Ti2Sn3S7Se3 (#156) by HSE06+D3(BJ) => CBM effective mass 0.78 m_e
LuScV2O8 (I-4m2) by HISS => CBM effective mass 1.06 m_e
ordered PbS0.8Se0.2 (#12) by AM05 (remark: doubtful: the gap is so narrow that the bands may be inverted) => CBM effective mass 0.12 m_e
CsRbNa2ZrTiO6 (Amm2) by LDA => CBM effective mass 1.28 m_e
Cu2TiBr6 (#148) by HLE17 (remark: doubtful) => CBM effective mass 3.00 m_e
half-Heusler TiPdGe by PBEsol => CBM effective mass 1.12 m_e
Th4N4BrF3 (I4mm) by r²SCAN => CBM effective mass 0.92 m_e
H2AsPZrO6 (#143) by rVV10 => CBM effective mass 2.19 m_e
BaAg2F8 (#97) by PBEsol => CBM effective mass 3.93 m_e
Li4IClBr2 (I-4) by vdW-DF-cx => CBM effective mass 0.43 m_e
SrSiAsP (#24) by HISS => CBM effective mass 0.39 m_e
Ga3Al4P3As4 (#160) by r²SCAN (remark: doubtful) => CBM effective mass 0.36 m_e
manganese(II) carbodiimide (#187) by PBEsol (remark: doubtful: the gap is so narrow that the bands may be inverted) => CBM effective mass 1.59 m_e
ZnThN2 (Pmmn) by PBEsol => CBM effective mass 0.24 m_e
K2Tl3InCl6 (#5) by r²SCAN+SOC (remark: doubtful) => CBM effective mass 0.60 m_e
ordered AgHgPSe2.5S1.5 (#1) by rMS-RPBEl => CBM effective mass 0.23 m_e
La3AsO6 (#148) by r²SCAN+D3(BJ)-ATM => CBM effective mass 1.69 m_e
Y2OH4 (#166) by HSE06 => CBM effective mass 0.86 m_e
AgAlO2 (P63/mmc) by SCAN => CBM effective mass 0.51 m_e
SnC2N2Te2 (#2) by LDA (remark: doubtful) => CBM effective mass 1.13 m_e
Cd3Zn2S4Te (R3m) by r²SCAN => CBM effective mass 0.15 m_e
Cs3YNb2O8 (P-3m1) by LDA => CBM effective mass 0.90 m_e
Na3AgBr3I (#8) by PBEsol => CBM effective mass 0.35 m_e
Ga4BAs5 (#82) by PBEsol => CBM effective mass 0.06 m_e